r2SCAN meta-GGA predicts that Be3Ni3As2 in R-3m has a volumetric mass density of 6.53 g/cm^3, a formation energy with respect to competing phases of 230 meV atom⁻¹, a cohesive energy of 4.04 eV atom⁻¹ and a total DOS at the Fermi energy of 0.42 per eV per atom.
DFT (PBEsol) gives PdCa2Sr in Cmcm a ΔE_f of -0.39 eV atom⁻¹.
In experiments on NiSb2 (Pnnm), the formation enthalpy is -74.1 kJ/mol, or -0.256 eV/atom (ε). r2SCAN meta-GGA predicts that NiSb2 in Pnnm has a ΔE_f of -0.19 eV atom⁻¹.
In experiments on K2PdCl6 (Fm-3m), the formation enthalpy is -1187 kJ/mol (single crystal, 298 K). r2SCAN+rVV10 predicts that antifluorite potassium hexachloropalladate(IV) has a ΔE_f of -1.47 eV atom⁻¹.
r2SCAN meta-GGA predicts that Sn2Ba3O7 in I4/mmm has a high-frequency dielectric constant of 4.12, a lowest zone-center optical phonon frequency of 73 cm⁻¹, a highest optical phonon frequency for q → 0 including the nonanalytic term of 687 cm⁻¹ and an average polar-mode frequency ⟨ω⟩ of 172 cm⁻¹.
Boltzmann equation in PET-MAD, on a structure that the potential relaxed and DFT didn't gives magnesium silver antimonide in I-4c2 (temperature: 300) a mode-averaged relative phonon linewidth ⟨Γ/ω⟩ (MLFF + BTE, 300 K) of 11.2 %.
r2SCAN, at 300 K with vibrations predicts that Ni8Ta8GeSi7 in Pm has a r2SCAN volume at 300 K including vibrational effects of 13.44 Å^3/atom.
Measurements on NaNO3 (nitratine, R-3c) find a refractive index of 1.5 (at 589 nm, mean refractive index). Measurements on NaNO3 (soda-niter, R-3c) find a size of the birefringence of 0.251 (single crystal, at 589 nm). PBEsol, of the electrons alone predicts that sodium nitrate in Cc has a refractive index of 1.474 and a double refraction of 0.183.
r2SCAN+rVV10 predicts that Zn3La4As8 in P-42m (wavelength: 633, thickness: 10) has a lowest principal plasma energy of 1.12 eV, an optical reflectivity at a wavelength of 633 nm of 32 %, a quasi-static Q_LSPR (−ε_1/ε_2) at 633 nm of 0.00, a lightness in CIE L*a*b* colour space of 66, a CIELAB red–green component of -2 and a color coordinate b* of -5.
r2SCAN meta-GGA gives SnCs2F4 in Cmcm a computed minimum direct band gap of 3.79 eV.
r2SCAN meta-GGA gives Pt3LaSi in P4mm a volumetric mass density of 13.33 g/cm^3, a formation energy with respect to competing phases of -51 meV atom⁻¹, a cohesive energy of 6.30 eV atom⁻¹ and a total DOS at the Fermi energy of 0.62 per eV per atom.
r2SCAN meta-GGA gives GaCaN in P4/nmm an electron-phonon resistivity at 300 K of 14.1 micro-ohm cm.
r2SCAN meta-GGA predicts that hafnium tritelluride in Cmcm has a width of the energy window where the principal components of Re ε differ in sign of 0.79 eV, a CIE 1976 a,b chroma of 3, a lightness in CIE L*a*b* colour space of 73, a CIELAB red–green component of -3, a color coordinate b* of 1 and a lowest principal plasma energy of 0.52 eV.
DFT (PBEsol) predicts that Mg2IrH3 in I-42m has a magnetic moment per atom of 0.00 μB per atom.
r2SCAN meta-GGA gives Ni2NdAs2 in P4/nmm (remark: 4f moments left out) a magnetic moment per atom of 0.00 μB per atom.
r2SCAN+D4 gives bulk Janus 3R-molybdenum sulfide selenide a volume of 19.3 Å^3/atom.